When the activated complex through which WOF4 and Al(C2H5)3 exchange ligands in the gas phase to form WO(C2H5)F3 and Al(C2H5)2F (singlet path, step 2 of 2) is calculated with ωB97X-D3(BJ), the imaginary-mode wavenumber (magnitude) is 33 1/cm and the sum of Hirshfeld charges on the atoms of the first reactant is -0.20 e.

We ran ωB97X-D3(BJ) on the transition state of the gas-phase protolysis TaH2(CH3O)Cp2 + CH3OH → TaH(CH3O)2Cp2 + H2 (singlet path) and found that its Ta-H distance (breaking bond) is 1.95 Å, its Ta-H Mayer bond order (breaking bond) is 0.55, its H-O distance (breaking bond) is 1.25 Å, its H-O Mayer bond order (breaking bond) is 0.37, its forming Ta–O bond length is 2.16 Å and its Mayer bond order of the forming Ta-O bond is 0.55.

We ran HSE06-D3(BJ)//r²SCAN+rVV10 on the etch step (*O)3Si(OH) + HF(g) → (*O)2SiF(OH) + *OH (HF breaking the Si-O back bond, with a neighbouring group of the surface as the proton's relay) on amorphous SiO2 with a free OH density of 1.4 nm⁻² (at the Si that starts bonded to O at 1.62, O at 1.63, O at 1.65 and O at 1.66 Å, whose 1.63 Å bond breaks, 1.45 nm² cell) (remark: not checked against measurements; one patch of a glass that a learned potential made; one site of one small amorphous model; the surface is metastable, as it has a lower form) and found that its reaction energy at the most favourable site found (product relative to separated reactants) is -2.04 eV.

We ran harmonic transition-state theory on RPBE//rev-vdW-DF2 on the reaction Co(EtCp)2* → Co(EtCp)* + (EtCp)* on Co(0001) (remark: the path may rise further; only an estimate, as no saddle converged) and found that its log10 of the backward rate constant in site⁻¹ s⁻¹ at 300 °C and unit coverages is -12.4 and its reactive sticking coefficient at 300 °C (log10) is -25.9.

When an O atom (neighbours Ga at 1.91 Å (which has 5 O), In at 2.09 Å (6 O), Zn at 2.09 Å (5 O), In at 2.29 Å (6 O)) in amorphous InGaZnO4 (cooled at 3 K/ps) (defect-free, quenched sample 5, 1 eV broadening, energy scale calibrated to ZnO's measured peak) is calculated with r²SCAN with half a core hole (remark: such values missed their lab check; a learned potential made the glass), the rising-edge energy at 0.25 Mb in the O K-edge absorption spectrum is 532.17 eV, the O K-edge XAS centroid (528–548 eV) is 538.81 eV, the O K-edge XAS peak position (1st of 3 peaks) is 534.8 eV, the O K-edge absorption peak energy (2nd of 3 peaks) is 537.4 eV and the energy of the 3rd of 3 peaks in the O K-edge XAS spectrum is 540.0 eV.

We ran PBEsol on r²SCAN geometries on N on O's site (2.1 Å into the amorphous SiO2 from the electrode's outer plane; nearest its centre are N at 0.0 Å, Si at 1.7 Å and Ti at 1.7 Å) in a stack of pair of (001) TiN electrodes separated by amorphous HfO2 and amorphous SiO2 (stack enriched in O by 1.7 atoms/nm²) (remark: atoms' shifts narrowly missed their lab check; one small model of the interface; the stack has a lower, rebuilt form) and found that its defect-induced initial-state N 1s core-level shift for one atom 3.2 Å from the defect center is -0.12 eV, its defect-induced O 1s XPS binding energy shift in the initial-state approximation, averaged over 3 atoms located 3.3 Å from the center of the defect is 0.00 eV, its defect-induced initial-state Si 2p core-level shift for one atom 3.4 Å from the defect center is -0.03 eV, its defect-induced initial-state Ti 2p core-level shift for one atom 3.5 Å from the defect center is 0.04 eV, its defect-induced initial-state Si 2p core-level shift for one atom 3.5 Å from the defect center is -0.09 eV and its defect-induced initial-state Ti 2p core-level shift for one atom 3.6 Å from the defect center is 0.01 eV.

We ran r²SCAN on r²SCAN+rVV10 geometries on intact adsorbed Al(NMe2)3 on clean Si-Co-Si trilayer-terminated CoSi2(111) (coverage 0.91 per nm²) and found that its work function with the adsorbate present is 3.89 eV.

We ran ωB97X-D3(BJ) on the transition state of the gas-phase oxidative addition Rh(hfac)(CO) + N2H4 → Rh(hfac)(NH2)2(CO) (singlet path; hfac: hexafluoroacetylacetonate) (remark: spin-contaminated) and found that its breaking-bond distance r(N–N) is 1.96 Å, its Mayer bond-order index for the dissociating N-N bond is 0.58, its Rh···N distance, shorter forming bond is 1.97 Å, its Mayer bond order of the shorter incipient Rh-N bond is 0.78, its TS Rh-N distance (longer forming bond) is 2.28 Å and its Mayer bond order for the longer incipient Rh-N bond is 0.50.